Compound	Space group	Case	Theory	Result
La₆In₂N(111)	#225	5.8 Å thick	DFT-r2SCAN	average nearest-neighbor distance ⟨dNN⟩ 2.733 Å; film thickness measured between the outermost atomic centers 3.031 Å; shortest nearest-neighbor distance 2.511 Å
LaY₄Ag(101)	#123	10.4 Å thick	DFT-r2SCAN	average nearest-neighbor distance ⟨dNN⟩ 3.236 Å; film thickness measured between the outermost atomic centers 8.920 Å; shortest nearest-neighbor distance 3.006 Å
Nb₂Ru(101̄0)	#164	11.7 Å thick	DFT-r2SCAN	average nearest-neighbor distance ⟨dNN⟩ 2.651 Å; film thickness measured between the outermost atomic centers 10.33 Å; shortest nearest-neighbor distance 2.492 Å
Rb2NaRhF6	Fm-3m	(110) surface, 9.0 Å film	DFT-HSE06	average nearest-neighbor distance ⟨dNN⟩ 2.168 Å; film thickness measured between the outermost atomic centers 8.637 Å; shortest nearest-neighbor distance 1.937 Å
Ti₂Co₂NiSi₄(112̄0)	#164	5.7 Å thick	DFT-r2SCAN	average nearest-neighbor distance ⟨dNN⟩ 2.261 Å; film thickness measured between the outermost atomic centers 3.865 Å; shortest nearest-neighbor distance 2.223 Å
LuCuCoP₂(100)	#119	7.5 Å thick	DFT-r2SCAN	average nearest-neighbor distance ⟨dNN⟩ 2.324 Å; film thickness measured between the outermost atomic centers 6.030 Å; shortest nearest-neighbor distance 2.150 Å
disodium cyanamide(010)	#12	14.8 Å thick	DFT-HSE06	average nearest-neighbor distance ⟨dNN⟩ 1.693 Å; film thickness measured between the outermost atomic centers 12.51 Å; shortest nearest-neighbor distance 1.229 Å
Cu2CdGeSSe3	Cm	(010) surface, 16.0 Å film	DFT-HSE06	average nearest-neighbor distance ⟨dNN⟩ 2.337 Å; film thickness measured between the outermost atomic centers 16.41 Å; shortest nearest-neighbor distance 2.155 Å
Zr3Ga3Al	-	(100) film, about 10 Å thick (on the ordered crystal's own axes), with Cd for the outermost Al	DFT-PBEsol	average nearest-neighbor distance ⟨dNN⟩ 2.648 Å; thickness between the outermost atoms 9.982 Å; distance from a substituted site to the nearest host atom in the film 2.759 Å
Bi₃Te₂Se₂(110)	#12	8.3 Å thick	DFT-r2SCAN	average nearest-neighbor distance ⟨dNN⟩ 2.829 Å; film thickness measured between the outermost atomic centers 6.818 Å; shortest nearest-neighbor distance 2.686 Å
zirconium germanate(110)	#141	9.5 Å thick	DFT-HSE06	average nearest-neighbor distance ⟨dNN⟩ 1.811 Å; film thickness measured between the outermost atomic centers 9.033 Å; shortest nearest-neighbor distance 1.729 Å
La₂Y₃(112̄0)	#166	7.2 Å thick	DFT-r2SCAN	average nearest-neighbor distance ⟨dNN⟩ 3.489 Å; film thickness measured between the outermost atomic centers 5.386 Å; shortest nearest-neighbor distance 3.435 Å